First-principles data

With B2GP-PLYP-D3(BJ)//ωB97X-D3(BJ), we obtain for the gas-phase dissociative electron attachment e⁻ + LaCl2(OEt) → LaCl2 + OEt⁻ (remark: not checked against measurements) a thermochemical threshold energy at 0 K of 3.35 eV.
With HSE06, we obtain for Cr incorporated on the Zr sublattice (Cr_Zr) in baddeleyite (zirconium(IV) oxide) (charge -1, spin 3/2, about C1 symmetry, nucleus: O with 1 Cr at 2.09 Å and 3 Zr at 2.15 to 2.26 Å, 2.09 Å from the atom with the most spin) a net p spin on the atom (in its PAW sphere) of -0.007 electrons.
Calculations on W incorporated on the Hf sublattice complexed with Al incorporated on the Hf sublattice (W_Hf–Al_Hf) in ordered Hf0.5Zr0.5O2 in Pc, #7 (polar orthorhombic phase, Hf and Zr in alternate (001) planes, charge 0, spin 1/2, about C1 symmetry, nucleus: Hf with 7 O at 2.03 to 2.26 Å, 3.79 Å from the atom with the most spin) with r²SCAN on HSE06 geometries (remark: hardly checked against measurements for such a metal; the isotropic part lacks core polarization) yield an isotropic ¹⁷⁷Hf hyperfine coupling a of 3.28 MHz and an axial ¹⁷⁷Hf hyperfine coupling b (A∥ = a + 2b) of 0.36 MHz.
Calculations on the aqueous oxidation of the Si-H bond of Si-H on the dimer of a nine-atom cage cut from Si(100) and capped with H (a cluster model of silicon) by ClO⁻ (1 M etchant, +3 explicit H2O, multi-step oxidation) with ωB97M-V/SMD//B3LYP-D4 (remark: this method missed its lab check; only the oxidant's O transfer was searched, and its Cl transfer may be much faster) yield a Gibbs energy barrier at 25 °C (largest rise from the reactants or any minimum reached first) of 89.5 kJ/mol, a log10 of the Eyring rate per bond in s⁻¹ (25 °C, 1 mol/L of etchant) of -2.9 and a log10 of the second-order Eyring rate constant per bond in L mol⁻¹ s⁻¹ (25 °C, dilute limit) of -2.9.
Calculations on Mo on Sn's site in rutile SnO2 in P42/mnm (net spin 0 μB at charge +2 and 1 μB at charge +1) with DD-r²SCAN (remark: such values missed their lab check) yield an emission width at 0 K (electron capture at charge +2) of 0.52 eV and an emission width at 0 K (hole capture at charge +1) of 0.50 eV.
With PBEsol, we obtain for the polar orthorhombic Pca21 phase of ZrO2 with selenium on 1.56% of the anion sites (unstressed, Zr32O63Se simulation cell, polarization switching of 32 f.u. along the lowest unconstrained path identified) (remark: not checked against measurements) a switching barrier of 34.7 meV per formula unit.
With DLPNO-CCSD(T)/CBS//B3LYP-D4 plus ωB97M-V/SMD solvation, we obtain for the aqueous cleavage of the Si-C bond of SiF3-CH2NH2 (a cluster model of a low-k film, as made or after a plasma) by HF2⁻ (3 further explicit waters, etchant at 1 mol/L, associative path) (remark: this method missed its lab check) a Gibbs energy barrier at 25 °C (largest rise from the reactants or any minimum reached first) of 122.9 kJ/mol and a log10 of the Eyring rate per bond in s⁻¹ (25 °C, 1 mol/L of etchant) of -8.7.
Calculations on a free-standing 2 nm diameter [111] nanowire of IrAl in Pm-3m (122 atoms per repeat, as Al61Ir61) with PBEsol on rescaled r²SCAN geometries (remark: not checked against measurements) yield an excess energy over the bulk crystal (0 K) of 0.394 eV/atom and an excess energy per nominal surface area (0 K) of 2.36 J/m².
With ωB97M-V/C-PCM//B3LYP-D4 with no outer waters, we obtain for the aqueous equilibrium [Cd(SO4)(H2O)5] + SO4²⁻ ⇌ [Cd(SO4)2(H2O)4]²⁻ + H2O (ligand, in any protonation state: sulfate) (remark: the same calculation in ωB97M-V/SMD missed its lab check) a log10 of the binding constant at 25 °C of 11.8.
Calculations on a missing O atom near the interface of noncrystalline SiO2 with the β-Ga2O3(-201) surface (6.1 Å into the β-Ga2O3 from interface 1, total charge +1, reaction: H in the O vacancy → the vacancy + H on a nearby anion) with HSE06 + transition-state theory with a kT/h prefactor (remark: one path at one site in one model; not checked against measurements) yield a log10 of the zero-point-corrected forward rate per second (at 125 °C) of -8.7, a log10 of the zero-point-corrected forward rate per second (at 400 °C) of 0.3, a log10 of the zero-point-corrected reverse rate per second (at 125 °C) of 1.9 and a log10 of the zero-point-corrected reverse rate per second (at 400 °C) of 6.6.
With transition-state theory on r²SCAN+rVV10, we obtain for the reaction Si-C + HCl → Si-Cl + H-C of one molecule with one Si-C bond in amorphous silicon oxycarbide with 9% C and no H (modelled as Si42C10O64) (at one 1.89 Å bond picked as typical, with the attacked Si bonded to 3 O and 1 C, and the leaving C to 4 Si at angles of 107°, 114° and 117° to the bond) (remark: not checked against measurements; the glass is a bond-switching model; may be several orders of magnitude too high; rough, as the saddle's unstable mode wasn't resolved; no tunnelling or back reaction) a log10 of the rate constant in s⁻¹ (once the molecule is beside the bond, 25 °C) of -17.1 and a log10 of the rate per bond in s⁻¹ (in equilibrium with the gas at 1 bar, 25 °C) of -41.6.
Calculations on an O atom (bonded to H and C) of intact adsorbed HCOOH on pristine Cu(100) (surface coverage 0.99 nm⁻²) with r²SCAN on r²SCAN+rVV10 geometries yield a Bader charge of O (ground state) of -1.22 e, a Bader charge of O (with the core hole, counting its charge) of -0.82 e and an adsorbate's gain of Bader electrons with the core hole (which overstates the charge transfer) of 0.70.
With LAK on r²SCAN geometries, we obtain for an H that isn't a hydroxyl's at an O vacancy holding one H (charge 0; with one electron trapped on metals) in amorphous InGaZnO4 (remark: not checked against measurements; a learned potential made the glass; such forms are almost never the stable ones; most sites may ionize in a larger cell; some sites aren't minima in HSE06; some sites ionize in HSE06; some sites have a separate and much higher structure than the next lower charge's) an isotropic ¹H hyperfine coupling (mean over 34 sites) of 72 MHz, an isotropic ¹H hyperfine coupling (lowest of 34 sites) of 3.0 MHz, an isotropic ¹H hyperfine coupling (highest of 34 sites) of 270 MHz, a scatter (1σ) of the isotropic ¹H hyperfine coupling (over 34 sites) of 74 MHz and an isotropic ¹H hyperfine coupling (mean over the 6 sites where it's bonded to 1 Ga and 1 Zn) of 77 MHz.
Calculations on an O atom (bonded to 2 In and 2 Zn; 3.74 Å from the defect) at interstitial H (charge +1; as a hydroxyl; nearest metals Zn at 2.2 Å, Zn at 2.3 Å, Zn at 2.4 Å, Zn at 2.5 Å and Zn at 2.6 Å) in amorphous indium-zinc oxide (1:5 In:Zn) with r2SCAN (remark: such values missed their lab check; a learned potential made the glass) yield a quadrupole coupling C_Q of ¹⁷O of 2.05 MHz and a field-gradient asymmetry η of 0.73.
Calculations on Zr at the Ru(0001)/TiN(111) coincidence interface with N-terminated TiN (solute on the most compressed Ru site, one per 1.01 nm², 16:13 cell match, 13.9° rotation, TiN strain 0.3% and 0.3%) with r2SCAN (remark: not checked against measurements; an idealized interface, with no sites tried inside the TiN) yield a segregation energy from a substitutional site in bulk Ru (negative if bound) of -2.45 eV.
With PBEsol on rescaled r²SCAN geometries, we obtain for He at a vacancy trap site in palladium in Fm-3m, #225 (p(He) = 1 bar, vacancies in thermal equilibrium, compound formation neglected) (remark: not checked against measurements; run without spin, though r2SCAN would give the crystal moments) a log10 of the solubility in He atoms per host atom (100 °C) of -40.8, a log10 of the solubility in He atoms per host atom (400 °C) of -25.2 and a log10 of the solubility in He atoms per host atom (800 °C) of -17.9.
With PW6B95-D3(BJ)//ωB97X-D3(BJ), we obtain for the reactant complex of the gas-phase ligand exchange Ni(EtCp)2 + Al(CH3)3 → Ni(EtCp)(CH3) + Al(EtCp)(CH3)2 (in the S = 1 spin state) (remark: not checked against measurements) an enthalpy at 298 K relative to the separated reactants of -46.5 kJ/mol.
Calculations on an O atom (bonded to 1 In and 3 Zn; 3.07 Å from the defect) at an O vacancy (charge 0; the missing O was bonded to 1 In and 3 Zn; nearest metals Zn at 1.8 Å, Zn at 1.9 Å, In at 2.2 Å, Zn at 2.8 Å and Zn at 3.4 Å) in amorphous In-Zn oxide (In:Zn = 1:3) with r2SCAN (remark: such values missed their lab check; a learned potential made the glass) yield a quadrupole coupling C_Q of ¹⁷O of 2.73 MHz and a field-gradient asymmetry η of 0.78.
With r2SCAN, we obtain for Zr at a substitutional site (Zr_C) in carbon in Fd-3m, #227 (most stable geometry for each charge state) a transition level above valence band (+1/0) of 0.11 eV, a pressure coefficient of the transition level's height above the valence band (+1/0) of 1 meV/GPa and a pressure coefficient of the transition level's depth below the conduction band (+1/0) of 5 meV/GPa.
With r²SCAN ΔSCF on r²SCAN+rVV10 geometries, we obtain for an F atom (bonded to C; F-C 1.35 Å; one of 2 alike) of intact adsorbed hexafluorobutadiene on distorted form of the adsorbate-free c-TaN(100) surface (surface coverage 0.65 nm⁻²) (remark: not checked against measurements; the thin slab distorts; the surface is metastable, as it has a lower form; the slab is probably too thin, so it may be 0.4 eV off; at best metastable, as a reacted form is lower) a core-level F 1s binding-energy shift (relative to F bonded to C in gaseous C4F6, F-C 1.35 Å, after adding the adsorbate-free surface's work function) of -3.14 eV, an initial-state part of the F 1s shift (relative to F bonded to C in gaseous C4F6, F-C 1.35 Å, after adding the adsorbate-free surface's work function) of -0.64 eV and a final-state (screening) part of the F 1s shift (relative to F bonded to C in gaseous C4F6, F-C 1.35 Å, after adding the adsorbate-free surface's work function) of -2.50 eV.
Calculations on N incorporated on the O sublattice (N_O) in bixbyite diindium trioxide (charge +2, spin 1/2, about C1 symmetry, nucleus: N with 1 O at 1.39 Å and 3 In at 2.29 to 2.32 Å, part of the defect and with the most spin) with HSE06 yield an isotropic ¹⁴N hyperfine coupling a of 26.5 MHz, an axial ¹⁴N hyperfine coupling b (A∥ = a + 2b) of 33.5 MHz, a quadrupole coupling eQVzz/h of ¹⁴N of -6.56 MHz, a field-gradient asymmetry η of 0.52, a net spin on the atom (in its Voronoi cell) of 0.645 electrons and a net s spin on the atom (in its PAW sphere) of 0.017 electrons.
With ωB97X-D3(BJ), we obtain for the reactant complex of the gas-phase oxidative addition Ir(hfac)(CO)2 + N2H4 → Ir(hfac)(NH2)2(CO)2 (singlet; hfac: hexafluoroacetylacetonate) a N-N distance (bond that the reaction breaks) of 1.44 Å, a N-N Mayer bond order (bond that the reaction breaks) of 1.06, a Ir-N distance (shorter bond that the reaction forms) of 2.12 Å, a Ir-N Mayer bond order (shorter bond that the reaction forms) of 0.54, a Ir-N distance (longer bond that the reaction forms) of 3.04 Å and a Ir-N Mayer bond order (longer bond that the reaction forms) of 0.00.
Calculations on an In atom (bonded to 6 O at 2.11 to 2.29 Å) in amorphous In-Ga oxide (In:Ga = 2:1) (defect-free, quenched sample 6) with r²SCAN with semicore states (remark: such values missed their lab check, which had only other elements; a learned potential made the glass) yield a quadrupole coupling C_Q of ¹¹⁵In of -224 MHz.
Calculations on the reaction NiCl2* + NH3(g) → NiCl2(NH3)* at a top Ni atom (originally bonded to 5 O) on bare NiO(100) surface (1.38 nm² surface cell) with RPBE//r²SCAN+rVV10 (remark: not checked against measurements) yield a reaction energy of the ligand's uptake of -0.39 eV.